Simulation summary

* CaLaGa3S7 (P21), (001) surface: r²SCAN+rVV10 E_surf 0.65 J/m2